First-principles data

| Compound | Symmetry | Theory | Calculated smallest vertical gap minus fundamental gap at the TASK level [eV] |
|---|---|---|---|
| P$_{2}$S$_{7}$ | P2$_{1}$/c | TASK | 0.04 |
| Ca4As6O19 | I23 | TASK | 0.02 |
| P$_{2}$SeS$_{4}$ | I$\bar{4}$ | TASK | 0.02 |
| VPO5 | P-1 | TASK | 0.02 |
| P$_{8}$Se$_{3}$S$_{17}$ | C2 | TASK | 0.08 |
| Ca$_{10}$Cs$_{5}$Br$_{2}$Cl$_{2}$F$_{21}$ | C2/m | TASK | 0.00 |
| SnCa$_{2}$S$_{4}$ | C2/m | TASK | 0.16 |